Simulation summary

When Gd2YN3 (space group P-3m1) is calculated with r²SCAN, the N(EF) is 0.016 per eV per atom.
We ran r²SCAN on PtSr8Si2O14 (space group C2, monoclinic) and found that its mean Bader atomic volume of strontium is 16.6 Å3, its mean Bader atomic volume of platinum is 12.2 Å3, its mean Bader atomic volume of silicon is 2.7 Å3 and its mean Bader atomic volume of oxygen is 15.3 Å3.
We ran r²SCAN on SnCu2Sr2 (space group C2/c, monoclinic) and found that its Drude plasma frequency is 1.65 eV, its Fermi-surface rms average of vF is 3.83 ×10⁵ m/s, its ρλ is 74.6 ×10⁻¹⁶ Ω m², its minimum plasma energy ħω_p is 1.22 eV, its highest plasma frequency ωp in any direction is 2.05 eV and its ρλ product along the best axis is 53.7 ×10⁻¹⁶ Ω m².
We ran r²SCAN+U on Li2PuTiF8 (space group I-4) and found that its VBM offset between the two spin channels is 4.34 eV and its energy of the other spin channel's band edge above the conduction band minimum is 0.78 eV.
When YMg2Ge (space group P4/mmm) is calculated with r²SCAN, the interband imaginary permittivity ε″ at 0.5 eV is 18, the interband imaginary permittivity ε″ at 0.75 eV is 19, the interband imaginary permittivity ε″ at 1 eV is 19, the interband imaginary permittivity ε″ at 1.25 eV is 17, the interband imaginary permittivity ε″ at 1.5 eV is 15 and the interband imaginary permittivity ε″ at 2 eV is 20.
We ran r²SCAN+rVV10 on CsRbSiTeS2 (space group C2/m) and found that its shear modulus μ is 7.6 GPa, its Young's modulus (Y) is 19.7 GPa, its Poisson's coefficient ν is 0.30, its ρ is 3.53 g/cm³, its bulk modulus under hydrostatic loading is 15.9 GPa and its universal anisotropy index A^U is 4.9.
When NiZn4Se5 (space group P1, triclinic) is calculated with r²SCAN, the band gap pressure coefficient is -26.2 meV/GPa, the calculated ∂Eg/∂(ln V) is 1.68 eV, the calculated dE_g^dir/d ln V is 0.92 eV, the log-log slope of magnetic moment versus volume is 0.36 and the bulk modulus under hydrostatic loading is 64.0 GPa.
When Zr3C2 (space group C2/m) is calculated with r²SCAN, the stiffness coefficient c11 is 327 GPa, the stiffness coefficient c12 is 84.5 GPa, the stiffness coefficient c13 is 78.1 GPa, the stiffness coefficient c22 is 336 GPa, the stiffness coefficient c23 is 77.6 GPa and the stiffness coefficient c33 is 319 GPa.
When GaAgSrGe2 (space group I-4m2, tetragonal) is calculated with r²SCAN, the ρλ product along the least favorable axis is 36.2 ×10⁻¹⁶ Ω m².
When orthorhombic lithium thiogallate is calculated with r²SCAN, the shear modulus μ is 24.2 GPa, the Young's modulus (Y) is 62.0 GPa, the Poisson's coefficient ν is 0.28, the ρ is 2.91 g/cm³, the bulk modulus under hydrostatic loading is 47.2 GPa and the universal anisotropy index A^U is 0.22. Experiment gives it a density of 2.94 g/cm³ (calculated X-ray density).
We ran r²SCAN+rVV10 on PdNF (space group P-1) and found that its K0 is 50 GPa.
When TlKAsSe3 (space group Pmmn, orthorhombic) is calculated with r²SCAN+rVV10, the reflectivity (450 nm) is 22 %, the reflectivity (550 nm) is 23 %, the reflectivity (633 nm) is 21 % and the reflectivity (650 nm) is 20 %.
When Ga3Pd4Sr2 (space group Cmce, orthorhombic) is calculated with r²SCAN, the C_abs/V of a small sphere in water (400–700 nm) is 25 μm²/μm³ and the C_abs/V of a small sphere in water (700–1350 nm) is 5.2 μm²/μm³.
When AlCo5Ta2B2 (space group P4/mbm, tetragonal) is calculated with r²SCAN, the Drude plasma frequency is 2.48 eV, the Fermi-surface rms average of vF is 2.29 ×10⁵ m/s, the ρλ is 20.6 ×10⁻¹⁶ Ω m², the minimum plasma energy ħω_p is 1.67 eV, the highest plasma frequency ωp in any direction is 3.60 eV and the ρλ product along the best axis is 11.0 ×10⁻¹⁶ Ω m².
When US4I (space group P-1, triclinic) is calculated with r²SCAN+rVV10, the mean Bader atomic volume of uranium is 18.1 Å3, the mean Bader atomic volume of sulfur is 25.3 Å3 and the mean Bader atomic volume of iodine is 38.5 Å3.
We ran r²SCAN on RuNi2Sc4 (space group R-3m, rhombohedral) and found that its nearest-neighbour bond length d(Sc–Ni) is 2.69 Å and its nearest-neighbour bond length d(Sc–Ru) is 2.72 Å.
We ran r²SCAN+SOC on Au3Y3Sb4 (space group I-43d, cubic) and found that its SOC-induced valence-band spin splitting is 2 meV and its spin splitting of the conduction band is 0.00 meV.
We ran r²SCAN on ScAgNa2F6 (space group R3, rhombohedral) and found that its mean Bader atomic volume of sodium is 8.2 Å3, its mean Bader atomic volume of silver is 20.6 Å3, its mean Bader atomic volume of scandium is 8.2 Å3 and its mean Bader atomic volume of fluorine is 16.0 Å3.
We ran r²SCAN on MgGa3 (space group I4/mmm) and found that its interband imaginary permittivity ε″ at 0.5 eV is 59, its interband imaginary permittivity ε″ at 0.75 eV is 97, its interband imaginary permittivity ε″ at 1 eV is 70, its interband imaginary permittivity ε″ at 1.25 eV is 70, its interband imaginary permittivity ε″ at 1.5 eV is 68 and its interband imaginary permittivity ε″ at 2 eV is 27.
We ran HSE06 on IrBaO5 (space group P-1, triclinic) and found that its maximum absolute site-projected moment within O spheres is 0.46 μB and its maximum absolute site-projected moment within Ir spheres is 0.30 μB.
We ran r²SCAN on ordered Hf0.75Zr0.25Al2 (space group R3m, rhombohedral) and found that its mean Bader atomic volume of hafnium is 17.9 Å3, its mean Bader atomic volume of zirconium is 17.1 Å3 and its mean Bader atomic volume of aluminum is 17.0 Å3.
We ran r²SCAN on Y6AsP3Se2 (space group C2/m, monoclinic) and found that its K0 is 87 GPa.
When RhBi4 (space group P4/nbm) is calculated with r²SCAN+rVV10, the C_abs/V of a small sphere in water (400–700 nm) is 11 μm²/μm³ and the C_abs/V of a small sphere in water (700–1350 nm) is 4.0 μm²/μm³.
We ran r²SCAN+rVV10 on Gd4Sb3 (space group I-43d, cubic) and found that its log-log slope of magnetic moment versus volume is 0.03 and its bulk modulus under hydrostatic loading is 69.1 GPa.